DFT results

Q: What does r²SCAN give for Fe2GeSi in #4?
A: The elastic shear modulus is 105 GPa and the Young's modulus E is 257 GPa.

Q: What does r²SCAN give for ZrB4 in #127?
A: The elastic shear modulus is 113 GPa and the Young's modulus E is 287 GPa.

Task: estimate the PBEsol result for IrO2 in #136.
Answer: elastic shear modulus 106 GPa and Young's modulus E 283 GPa

Q: What does r²SCAN give for CaCu3O4 in #223?
A: The elastic shear modulus is 71 GPa and the Young's modulus E is 186 GPa.